Simulation summary

When Cd2In2O5 (R3m) is calculated with HSE06 hybrid DFT, the formation energy is -1.3 eV per atom.
When BiCaTe₂Br (C2/m) is calculated with DFT (PBEsol), the formation energy is -1.0 eV per atom.
When ordered BaInAs₀.₅P₀.₅ (Pmn2₁) is calculated with HSE06 hybrid DFT (remark: doubtful: it includes the strain energy of another functional's geometry), the formation energy is -0.9 eV per atom.
When an isolated sheet of HfTe (P4/nmm) (1L) is calculated with PET-OMAD-S (machine-learned potential) (remark: doubtful: it includes the strain energy of another functional's geometry), the formation energy is -0.8 eV per atom.
When ordered FrNa₁.₅Li₀.₅P (Pm) is calculated with PET-MAD-S 1.6 (machine-learned potential), the formation energy is -0.4 eV per atom.
When In2AlGaNAs3 (Aem2) is calculated with HSE06 hybrid DFT (remark: doubtful: it includes the strain energy of another functional's geometry), the formation energy is -0.3 eV per atom.
We ran r2SCAN meta-GGA on Au₄Co₁₆TiSc₃ (P4̄3m) (remark: doubtful) and found that its formation energy is -0.2 eV per atom.
We ran r2SCAN+D3(BJ) on BiCaSe₂Br (C2/m) (remark: doubtful: it includes the strain energy of another functional's geometry) and found that its formation energy is -1.4 eV per atom.
When ordered Cs₂La₂Bi₂Se₀.₅S₀.₅ (Cmmm) is calculated with r2SCAN meta-GGA, the formation energy is -1.3 eV per atom.
We ran MS-B86bl on Sn₆Pb₆S₈Te₃Se (Cm) (remark: doubtful: it includes the strain energy of another functional's geometry) and found that its formation energy is -0.3 eV per atom.
We ran DFT-LDA on Hf2TiS4Se2 (P-3m1) and found that its formation energy is -1.5 eV per atom.
We ran HSE06 hybrid DFT on NiFeMn₂ (I4̄m2) (remark: doubtful: it includes the strain energy of another functional's geometry) and found that its formation energy is 0.7 eV per atom.